First-principles data

crystal  method  ETS − EIS, with the adsorbed reactant as initial state [eV]
surface reaction Ru(CH3C(O)CHC(CH2)O)_ads → Ru_ads + CH3C(O)CHC(CH2)O_ads on Ru(0001)  RPBE//rev-vdW-DF2  0.55